First-principles data

Calculations on BeMgTe4Zn2 (No. 160) (-2.4% biaxial strain in (10-10), no Poisson relaxation) with r2SCAN yield a min. optical phonon freq. at Γ (imag. as negative) of 31.37 cm-1. Calculations on AlF6Rh (No. 148) (+3% [1-100] uniaxial strain) with r2SCAN yield a unit-cell parameter c of 12.96 Å, a calculated density of 4.460 g/cm^3, a mean distance to the closest neighbouring atom of 1.830 Å, a minimum first-shell coordination distance d_min of F of 1.804 Å, a longest F bond length in the first coordination shell of 1.985 Å and a mean ε_trans of -0.424 %. Calculations on GeMg4Pt2Sn (No. 187) with r2SCAN yield a V/N of 18.6 Å³ per atom. With PBEsol+DMFT, we obtain for AlMg2Ti (No. 22) a theoretical E_gap of 0.00 eV. With PBEsol, we obtain for BeBr4Cu2 (No. 121) an orientationally averaged electronic relative permittivity ε_r,∞ of 4.508, a n_avg (long-wavelength limit, mean over directions) of 2.123 and a birefringence (n_e − n_o) of -0.017. Calculations on CuC2NH2Br (No. 2) (-1.2% (010) biaxial strain) with rVV10 yield a min. optical phonon freq. at Γ (imag. as negative) of 36.75 cm-1. Calculations on alpha-IrV (No. 65) with WC yield a near-Fermi-level density of states (DOS, window half-width ≈ 0.2 eV) of 0.661 states/eV per atom and an avg. Fermi velocity v_F of 2.741 10⁵ m/s. Calculations on CdRu2Y3 (No. 123) (at the lattice parameters of Y3Ru2In) with PBEsol yield a near-Fermi-level density of states (DOS, window half-width ≈ 0.2 eV) of 0.660 states/eV per atom, a directionally averaged bare plasma frequency of 4.871 eV, an intraband plasma frequency ω_p (E ∥ ab) of 4.982 eV, a free-carrier plasma energy in the c direction of 4.641 eV, a directionally averaged resistivity–mean free path product of 12.03 10⁻¹⁶ Ω m² and a bulk resistivity × MFP, basal plane of 11.19 10⁻¹⁶ Ω m². Calculations on Ag4P2Sr (No. 166) with PBEsol yield a formation energy per atom of -0.30 eV/atom. Calculations on Hg2Mg3Se6Zn (No. 156) with PBEsol yield an elastic constant C33 of 82.53 GPa, an elastic constant C44 of 13.39 GPa, a Poisson's ratio (Voigt–Reuss–Hill average) of 0.360, a polycrystalline longitudinal sound velocity of 3.666 km s⁻¹, a shear sound speed (polycrystalline) of 1.713 km s⁻¹ and a θ_D from the mean sound velocity of 192.8 K. With r2SCAN, we obtain for Ga3Ti2Zn (No. 166) (at the lattice parameters of Zr2ZnGa3) a near-Fermi-level density of states (DOS, window half-width ≈ 0.2 eV) of 0.617 states/eV per atom, a directionally averaged bare plasma frequency of 2.511 eV, an intraband plasma frequency ω_p (E ∥ ab) of 2.574 eV, a free-carrier plasma energy in the c direction of 2.380 eV, a directionally averaged resistivity–mean free path product of 21.26 10⁻¹⁶ Ω m² and a bulk resistivity × MFP, basal plane of 20.45 10⁻¹⁶ Ω m². Calculations on AgIn2LaMg3 (No. 115) with PET-OMAD-S (machine-learned potential) yield an incompressibility of 49 GPa. With PBEsol, we obtain for Mg2Hg3OTe4 (R3m) a formation energy per atom of -0.32 eV/atom. Calculations on CuSe2Ta (No. 186) with r2SCAN yield a V/N of 18.7 Å³ per atom. Calculations on Fr2H3Na (No. 139) with PBEsol yield an incompressibility of 10 GPa. Calculations on C6MoSi5 (No. 156) with r2SCAN+SOC yield a formation energy per atom of -0.15 eV/atom. Calculations on GeMgO8P2 (No. 12) with B3PW91 yield a theoretical direct gap E_g,dir of 5.872 eV. With HSEsol, we obtain for Al2SSe2 (No. 8) a theoretical E_gap of 2.19 eV. With PBEsol+SOC, we obtain for Hf3ScZr2 (No. 189) (remark: doubtful: it includes the strain energy of another functional's geometry) a formation energy per atom of -0.01 eV/atom. With MS0, we obtain for Ag3Pt5 (No. 166) (at the lattice parameters of Pt5Pd3) a theoretical E_gap of 0.00 eV. With optB88-vdW, we obtain for As2NaO7Sc (No. 5) (remark: doubtful: it includes the strain energy of another functional's geometry) a formation energy per atom of -2.11 eV/atom. With HSE06, we obtain for In2LiSbTe2 (No. 119) (+0.75% (110) biaxial strain) a min. optical phonon freq. at Γ (imag. as negative) of 41.53 cm-1. With PBEsol+DMFT, we obtain for NiO3Y (No. 167) a maximum long-time d-shell magnetic moment in the paramagnetic phase of 0.579 μB, a maximum short-time (τ = 0) d-shell moment of 1.348 μB and a quasiparticle mass enhancement of 2.623. Calculations on SrGa2H2 (P-3m1) with PBEsol (remark: without LO-TO splitting) yield a highest phonon wavenumber at q = 0 (without LO–TO splitting) of 1385 cm-1. With r2SCAN+SOC, we obtain for MnPd2Pb (Fm-3m) (+1.2% biaxial strain in the (001) plane) a near-Fermi-level density of states (DOS, window half-width ≈ 0.2 eV) of 0.446 states/eV per atom, a maximum local spin moment of 4.233 μB and a highest atom-resolved orbital moment m_L in absolute value of 0.008 μB. With r2SCAN, we obtain for GaInO4Zn (No. 160) (at 10 gigapascals) a volume change of -4.836 %. With HSE06, we obtain for Ge4P4Ru (No. 1) a theoretical E_gap of 1.93 eV. Calculations on LaH2Br (R-3m) with rVV10 yield a theoretical direct gap E_g,dir of 2.837 eV. Calculations on Ga4Mg4N3P (No. 107) with r2SCAN yield a theoretical E_gap of 0.00 eV. Calculations on LaZn2 (No. 191) with LDA yield a near-Fermi-level density of states (DOS, window half-width ≈ 0.4 eV) of 0.838 states/eV per atom and a maximum phonon frequency at Γ (simulation cell) of 178.5 cm-1. Calculations on Cl4Tl2Yb (No. 139) (at the lattice parameters of Cs2YbCl4) with r2SCAN yield a mean distance to the closest neighbouring atom of 2.900 Å and a mean bond length between the Tl site and its 9 nearest neighbours of 3.710 Å. With SevenNet-l3i5 (machine-learned potential), we obtain for AgRbTe (No. 194) an elastic constant C44 of 8.27 GPa, a Poisson's ratio (Voigt–Reuss–Hill average) of 0.272, a polycrystalline longitudinal sound velocity of 2.744 km s⁻¹, a shear sound speed (polycrystalline) of 1.535 km s⁻¹ and a θ_D from the mean sound velocity of 154.4 K.